Calculated properties

[HSE06-D3(BJ)//r²SCAN+rVV10] (101) surface of α-cristobalite SiO2 with a single-silanol density of 4.9 nm⁻², etch step (*O)3SiH + HF(g) + H2O(g) → (*O)3SiF + H2(g) + H2O(g) (HF replacing H, with H2O as the proton's relay), 1.63 nm² supercell: lowest unoccupied energy level of the slab relative to vacuum after the reaction step and removal of any gaseous product = -1.40 eV
[HSE06-D3(BJ)//r²SCAN+rVV10] Si0.5Ge0.5(100), with OH on each dimer's Si and H on its Ge, on alternate sides of the row, etch step (*Ge)(*GeH)(*Si)Si(OH) + HF(g) → (*Ge)(*GeH)(*Si)SiF + H2O(g) (HF replacing OH), at the Si that starts bonded to O at 1.66, Si at 2.36, Ge at 2.40 and Ge at 2.47 Å, whose 1.66 Å bond breaks, 1.22 nm² cell (remark: its k-points omit Γ, so the gap may be too wide; one random arrangement of the alloy): lowest unoccupied energy level of the slab relative to vacuum after the reaction step and removal of any gaseous product = -3.28 eV
[HSE06-D3(BJ)//r²SCAN+rVV10] Si(111) with a single hydrogen atom chemisorbed on each first-layer silicon atom, etch step (*Si)GeHF2 + HCl(g) → *SiH + GeHClF2(g) (HCl breaking the last Ge-Si back bond), 1.15 nm² supercell (remark: its k-points omit Γ, so the gap may be too wide): lowest unoccupied energy level of the slab relative to vacuum after the reaction step and removal of any gaseous product = -3.42 eV
[HSE06-D3(BJ)//r²SCAN+rVV10] germanium (100) surface in the 2×1 reconstruction with one hydrogen atom at each end of every dimer, etch step (*Ge)2(*GeH)GeF + HF(g) + H2O(g) → (*Ge)(*GeH)GeF2 + *GeH + H2O(g) (HF breaking the Ge-Ge back bond, with H2O as the proton's relay), 1.28 nm² supercell (remark: its k-points omit Γ, so the gap may be too wide): lowest unoccupied energy level of the slab relative to vacuum after the reaction step and removal of any gaseous product = -3.89 eV
[HSE06-D3(BJ)//r²SCAN+rVV10] β-Si3N4(0001) terminated with 6.0 NH2 and 6.0 NH groups per nm², reaction N-SiH2Cl* + NH2 → N-SiHCl* + NH3 (hydrogen abstraction by a radical; following N-H* + SiH2Cl2 → N-SiH2Cl* + HCl; the grafted Si is bonded to one NH of the surface), 1.50 nm² surface cell: slab LUMO energy relative to vacuum after the reaction step (any gaseous product removed) = -2.55 eV